Calculated properties

Sc5ZrSb6 (space group C2/m) by r2SCAN+rVV10 → abs. cross section per particle volume (small sphere in water, 400–700 nm) 13 μm²/μm³, abs. cross section per particle volume (small sphere in water, 700–1350 nm) 5.3 μm²/μm³
Ca₁₁AlBi₉ (space group Iba2) by r2SCAN+rVV10 → minimum aluminum–bismuth bond distance d_min 2.82 angstrom, dNN(Bi–Bi) 3.03 angstrom, minimum calcium–bismuth bond distance d_min 3.08 angstrom
CdZn₂S₃ (space group Cc) by DFT (r2SCAN) → electron DOS effective mass 0.19 mₑ, effective conduction band density of states (300 K) 2e+18 cm^-3, energy separation between the two lowest conduction bands 1.33 eV, effective mass (holes) 0.86 mₑ, mh* (DOS) 2.0 mₑ, effective DOS Nv (T = 300 K) 7e+19 cm^-3
PuH2Cl8 (space group P-1) by r2SCAN+rVV10 → electron m* at 2° relative to the a axis 6.3 mₑ, me* at 16° from b 29 mₑ, effective electron mass at 16° to the ab-plane normal 43 mₑ